Boltzmann equation in r2SCAN predicts that ScAlO3 perovskite (space group Pnma) has a fractional contribution of intermode tunnelling to κph at T = 300 K from the phonon Boltzmann equation in r2SCAN of 5.52 %, an anisotropy factor κ_lat(max)/κ_lat(min) at T = 300 K from the BTE with the r2SCAN meta-GGA of 1.16, a κ_lat along the lowest-conductivity axis (T = 300 K, r²SCAN) of 10.87 W/(m·K), a r2SCAN Boltzmann-equation mean phonon linewidth relative to frequency at 300 K of 1.21 % and a directionally averaged lattice thermal conductivity κL at 300 K from the r2SCAN phonon BTE of 11.74 W/(m·K).
Boltzmann equation in r2SCAN gives wolframite InTaO4 a fractional contribution of intermode tunnelling to κph at T = 300 K from the phonon Boltzmann equation in r2SCAN of 2.60 %, a lattice thermal conductivity anisotropy κ_max/κ_min at 300 K (r2SCAN) of 1.68, a κ_lat along the lowest-conductivity axis (T = 300 K, r²SCAN) of 9.54 W/(m·K), a mode-averaged phonon linewidth normalized by frequency at 300 K with the r2SCAN meta-GGA of 1.4 % and a directionally averaged lattice thermal conductivity κL at 300 K from the r2SCAN phonon BTE of 12.76 W/(m·K).
Boltzmann equation in r2SCAN predicts that dolomite-type BaTi(BO3)2 (space group R-3) has a fractional contribution of intermode tunnelling to κph at T = 300 K from the phonon Boltzmann equation in r2SCAN of 19.27 %, an anisotropy factor κ_lat(max)/κ_lat(min) at T = 300 K from the BTE with the r2SCAN meta-GGA of 3.85, a κ_lat along the lowest-conductivity axis (T = 300 K, r²SCAN) of 0.88 W/(m·K), a r2SCAN Boltzmann-equation mean phonon linewidth relative to frequency at 300 K of 4.96 % and a directionally averaged lattice thermal conductivity κL at 300 K from the r2SCAN phonon BTE of 2.55 W/(m·K).
Boltzmann equation in r2SCAN predicts that Ca5VN5 (space group Pbcm) has a fractional contribution of intermode tunnelling to κph at T = 300 K from the phonon Boltzmann equation in r2SCAN of 15.12 %, an anisotropy factor κ_lat(max)/κ_lat(min) at T = 300 K from the BTE with the r2SCAN meta-GGA of 1.17, a lowest principal lattice thermal conductivity at 300 K from the phonon Boltzmann equation with r2SCAN force constants of 4.05 W/(m·K), a mode-averaged phonon linewidth normalized by frequency at 300 K with the r2SCAN meta-GGA of 2.1 % and an isotropic average of the lattice thermal conductivity at 300 K at the r2SCAN level of 4.32 W/(m·K).
Boltzmann equation in r2SCAN predicts that scheelite-type SrCrO4 has a fractional contribution of intermode tunnelling to κph at T = 300 K from the phonon Boltzmann equation in r2SCAN of 11.66 %, a lattice thermal conductivity anisotropy κ_max/κ_min at 300 K (r2SCAN) of 1.37, a κ_lat along the lowest-conductivity axis (T = 300 K, r²SCAN) of 2.13 W/(m·K), a mode-averaged phonon linewidth normalized by frequency at 300 K with the r2SCAN meta-GGA of 2.6 % and a directionally averaged lattice thermal conductivity κL at 300 K from the r2SCAN phonon BTE of 2.65 W/(m·K).
Boltzmann equation in r2SCAN gives Hg2ZnS3 (space group Cmc2_1) a fractional contribution of intermode tunnelling to κph at T = 300 K from the phonon Boltzmann equation in r2SCAN of 15.02 %, an anisotropy factor κ_lat(max)/κ_lat(min) at T = 300 K from the BTE with the r2SCAN meta-GGA of 1.50, a lowest principal lattice thermal conductivity at 300 K from the phonon Boltzmann equation with r2SCAN force constants of 0.66 W/(m·K), a r2SCAN Boltzmann-equation mean phonon linewidth relative to frequency at 300 K of 4.75 % and an isotropic average of the lattice thermal conductivity at 300 K at the r2SCAN level of 0.783 W/(m·K).
Boltzmann equation in r2SCAN gives cristobalite-like BPO4 a fractional contribution of intermode tunnelling to κph at T = 300 K from the phonon Boltzmann equation in r2SCAN of 0.40 %, an anisotropy factor κ_lat(max)/κ_lat(min) at T = 300 K from the BTE with the r2SCAN meta-GGA of 1.15, a lowest principal lattice thermal conductivity at 300 K from the phonon Boltzmann equation with r2SCAN force constants of 47.39 W/(m·K), a r2SCAN Boltzmann-equation mean phonon linewidth relative to frequency at 300 K of 0.64 % and an isotropic average of the lattice thermal conductivity at 300 K at the r2SCAN level of 52.2 W/(m·K).
Boltzmann equation in r2SCAN predicts that BaLa2O4 (space group Pnma) has a fractional contribution of intermode tunnelling to κph at T = 300 K from the phonon Boltzmann equation in r2SCAN of 24.34 %, an anisotropy factor κ_lat(max)/κ_lat(min) at T = 300 K from the BTE with the r2SCAN meta-GGA of 2.04, a lowest principal lattice thermal conductivity at 300 K from the phonon Boltzmann equation with r2SCAN force constants of 1.34 W/(m·K), a mode-averaged phonon linewidth normalized by frequency at 300 K with the r2SCAN meta-GGA of 5.3 % and a directionally averaged lattice thermal conductivity κL at 300 K from the r2SCAN phonon BTE of 1.86 W/(m·K).
Boltzmann equation in r2SCAN predicts that Cu2GaBS4 (space group I-4) has a fractional contribution of intermode tunnelling to κph at T = 300 K from the phonon Boltzmann equation in r2SCAN of 1.73 %, a lattice thermal conductivity anisotropy κ_max/κ_min at 300 K (r2SCAN) of 1.06, a κ_lat along the lowest-conductivity axis (T = 300 K, r²SCAN) of 6.73 W/(m·K), a mode-averaged phonon linewidth normalized by frequency at 300 K with the r2SCAN meta-GGA of 1.9 % and a directionally averaged lattice thermal conductivity κL at 300 K from the r2SCAN phonon BTE of 6.87 W/(m·K).
Boltzmann equation in r2SCAN predicts that Li4Sr2MgSi2N6 (space group C2/m) has a fractional contribution of intermode tunnelling to κph at T = 300 K from the phonon Boltzmann equation in r2SCAN of 17.00 %, an anisotropy factor κ_lat(max)/κ_lat(min) at T = 300 K from the BTE with the r2SCAN meta-GGA of 1.66, a lowest principal lattice thermal conductivity at 300 K from the phonon Boltzmann equation with r2SCAN force constants of 2.24 W/(m·K), a mode-averaged phonon linewidth normalized by frequency at 300 K with the r2SCAN meta-GGA of 4.8 % and an isotropic average of the lattice thermal conductivity at 300 K at the r2SCAN level of 2.75 W/(m·K).
Boltzmann equation in r2SCAN+rVV10 gives AgZnInS3 (space group Cm) a fractional contribution of intermode tunnelling to κph at T = 300 K from the phonon Boltzmann equation in r2SCAN of 4.24 %, an anisotropy factor κ_lat(max)/κ_lat(min) at T = 300 K from the BTE with the r2SCAN meta-GGA of 1.56, a lowest principal lattice thermal conductivity at 300 K from the phonon Boltzmann equation with r2SCAN force constants of 1.61 W/(m·K), a r2SCAN Boltzmann-equation mean phonon linewidth relative to frequency at 300 K of 2.50 % and a directionally averaged lattice thermal conductivity κL at 300 K from the r2SCAN phonon BTE of 2.01 W/(m·K).
Boltzmann equation in r2SCAN+rVV10 gives AgGaTeS (space group Cc) a fractional contribution of intermode tunnelling to κph at T = 300 K from the phonon Boltzmann equation in r2SCAN of 9.87 %, an anisotropy factor κ_lat(max)/κ_lat(min) at T = 300 K from the BTE with the r2SCAN meta-GGA of 1.34, a lowest principal lattice thermal conductivity at 300 K from the phonon Boltzmann equation with r2SCAN force constants of 0.81 W/(m·K), a r2SCAN Boltzmann-equation mean phonon linewidth relative to frequency at 300 K of 3.59 % and a directionally averaged lattice thermal conductivity κL at 300 K from the r2SCAN phonon BTE of 0.91 W/(m·K).
Boltzmann equation in r2SCAN gives PrAsTe (space group Pnma) a fractional contribution of intermode tunnelling to κph at T = 300 K from the phonon Boltzmann equation in r2SCAN of 2.53 %, an anisotropy factor κ_lat(max)/κ_lat(min) at T = 300 K from the BTE with the r2SCAN meta-GGA of 1.91, a lowest principal lattice thermal conductivity at 300 K from the phonon Boltzmann equation with r2SCAN force constants of 3.33 W/(m·K), a mode-averaged phonon linewidth normalized by frequency at 300 K with the r2SCAN meta-GGA of 0.9 % and an isotropic average of the lattice thermal conductivity at 300 K at the r2SCAN level of 4.68 W/(m·K).
Boltzmann equation in r2SCAN predicts that CaZnSiO4·H2O (space group Cc) has a fractional contribution of intermode tunnelling to κph at T = 300 K from the phonon Boltzmann equation in r2SCAN of 8.00 %, an anisotropy factor κ_lat(max)/κ_lat(min) at T = 300 K from the BTE with the r2SCAN meta-GGA of 1.38, a κ_lat along the lowest-conductivity axis (T = 300 K, r²SCAN) of 3.60 W/(m·K), a r2SCAN Boltzmann-equation mean phonon linewidth relative to frequency at 300 K of 2.30 % and a directionally averaged lattice thermal conductivity κL at 300 K from the r2SCAN phonon BTE of 4.42 W/(m·K).
Boltzmann equation in r2SCAN predicts that Zn2TeO5 (space group C2/c) has a fractional contribution of intermode tunnelling to κph at T = 300 K from the phonon Boltzmann equation in r2SCAN of 14.45 %, an anisotropy factor κ_lat(max)/κ_lat(min) at T = 300 K from the BTE with the r2SCAN meta-GGA of 1.61, a lowest principal lattice thermal conductivity at 300 K from the phonon Boltzmann equation with r2SCAN force constants of 2.59 W/(m·K), a r2SCAN Boltzmann-equation mean phonon linewidth relative to frequency at 300 K of 3.04 % and an isotropic average of the lattice thermal conductivity at 300 K at the r2SCAN level of 3.4 W/(m·K).
Boltzmann equation in r2SCAN predicts that NbO2F (space group Cc) has a fractional contribution of intermode tunnelling to κph at T = 300 K from the phonon Boltzmann equation in r2SCAN of 17.00 %, an anisotropy factor κ_lat(max)/κ_lat(min) at T = 300 K from the BTE with the r2SCAN meta-GGA of 1.31, a lowest principal lattice thermal conductivity at 300 K from the phonon Boltzmann equation with r2SCAN force constants of 2.97 W/(m·K), a r2SCAN Boltzmann-equation mean phonon linewidth relative to frequency at 300 K of 4.60 % and an isotropic average of the lattice thermal conductivity at 300 K at the r2SCAN level of 3.3 W/(m·K).
Boltzmann equation in r2SCAN predicts that Mg3ZnO4 (space group Pmn2_1) has a fractional contribution of intermode tunnelling to κph at T = 300 K from the phonon Boltzmann equation in r2SCAN of 1.27 %, an anisotropy factor κ_lat(max)/κ_lat(min) at T = 300 K from the BTE with the r2SCAN meta-GGA of 1.33, a lowest principal lattice thermal conductivity at 300 K from the phonon Boltzmann equation with r2SCAN force constants of 27.03 W/(m·K), a r2SCAN Boltzmann-equation mean phonon linewidth relative to frequency at 300 K of 0.63 % and a directionally averaged lattice thermal conductivity κL at 300 K from the r2SCAN phonon BTE of 30.63 W/(m·K).
Boltzmann equation in r2SCAN predicts that AgCd2AlTe4 (space group I-42m) has a fractional contribution of intermode tunnelling to κph at T = 300 K from the phonon Boltzmann equation in r2SCAN of 3.54 %, an anisotropy factor κ_lat(max)/κ_lat(min) at T = 300 K from the BTE with the r2SCAN meta-GGA of 1.02, a κ_lat along the lowest-conductivity axis (T = 300 K, r²SCAN) of 2.30 W/(m·K), a r2SCAN Boltzmann-equation mean phonon linewidth relative to frequency at 300 K of 2.52 % and a directionally averaged lattice thermal conductivity κL at 300 K from the r2SCAN phonon BTE of 2.32 W/(m·K).
Boltzmann equation in r2SCAN+rVV10 predicts that MgBeSn2P4 (space group I-4) has a fractional contribution of intermode tunnelling to κph at T = 300 K from the phonon Boltzmann equation in r2SCAN of 0.00 %, an anisotropy factor κ_lat(max)/κ_lat(min) at T = 300 K from the BTE with the r2SCAN meta-GGA of 1.05, a lowest principal lattice thermal conductivity at 300 K from the phonon Boltzmann equation with r2SCAN force constants of 19.65 W/(m·K), a r2SCAN Boltzmann-equation mean phonon linewidth relative to frequency at 300 K of 0.50 % and a directionally averaged lattice thermal conductivity κL at 300 K from the r2SCAN phonon BTE of 20.31 W/(m·K).
Boltzmann equation in r2SCAN predicts that CaAl2O4 (space group Fd-3m) has a fractional contribution of intermode tunnelling to κph at T = 300 K from the phonon Boltzmann equation in r2SCAN of 14.00 %, an anisotropy factor κ_lat(max)/κ_lat(min) at T = 300 K from the BTE with the r2SCAN meta-GGA of 1.00, a lowest principal lattice thermal conductivity at 300 K from the phonon Boltzmann equation with r2SCAN force constants of 7.70 W/(m·K), a r2SCAN Boltzmann-equation mean phonon linewidth relative to frequency at 300 K of 3.70 % and an isotropic average of the lattice thermal conductivity at 300 K at the r2SCAN level of 7.7 W/(m·K).
Boltzmann equation in r2SCAN+rVV10 predicts that GaAlSb2 (space group R3m) has a fractional contribution of intermode tunnelling to κph at T = 300 K from the phonon Boltzmann equation in r2SCAN of 0.13 %, an anisotropy factor κ_lat(max)/κ_lat(min) at T = 300 K from the BTE with the r2SCAN meta-GGA of 1.09, a lowest principal lattice thermal conductivity at 300 K from the phonon Boltzmann equation with r2SCAN force constants of 38.05 W/(m·K), a r2SCAN Boltzmann-equation mean phonon linewidth relative to frequency at 300 K of 0.39 % and an average lattice thermal conductivity at 300 K (r2SCAN+rVV10) of 40.2 W/(m·K).
Boltzmann equation in r2SCAN+rVV10 predicts that Mg3CdSe4 (space group P-43m) has a fractional contribution of intermode tunnelling to κph at T = 300 K from the phonon Boltzmann equation in r2SCAN of 2.00 %, an anisotropy factor κ_lat(max)/κ_lat(min) at T = 300 K from the BTE with the r2SCAN meta-GGA of 1.00, a κ_lat along the lowest-conductivity axis (T = 300 K, r2SCAN+rVV10) of 8.50 W/(m·K), a r2SCAN Boltzmann-equation mean phonon linewidth relative to frequency at 300 K of 0.80 % and a directionally averaged lattice thermal conductivity κL at 300 K from the r2SCAN phonon BTE of 8.50 W/(m·K).
Boltzmann equation in r2SCAN gives orthorhombic LaGaO3 (space group Pnma) a fractional contribution of intermode tunnelling to κph at T = 300 K from the phonon Boltzmann equation in r2SCAN of 12.51 %, an anisotropy factor κ_lat(max)/κ_lat(min) at T = 300 K from the BTE with the r2SCAN meta-GGA of 1.38, a κ_lat along the lowest-conductivity axis (T = 300 K, r²SCAN) of 3.94 W/(m·K), a r2SCAN Boltzmann-equation mean phonon linewidth relative to frequency at 300 K of 3.02 % and a directionally averaged lattice thermal conductivity κL at 300 K from the r2SCAN phonon BTE of 4.78 W/(m·K).
Boltzmann equation in r2SCAN+rVV10 gives Re2SeS3 (space group P-1) a fractional contribution of intermode tunnelling to κph at T = 300 K from the phonon Boltzmann equation in r2SCAN of 0.17 %, a r2SCAN Boltzmann-equation mean phonon linewidth relative to frequency at 300 K of 0.31 % and a directionally averaged lattice thermal conductivity κL at 300 K from the r2SCAN phonon BTE of 36.08 W/(m·K).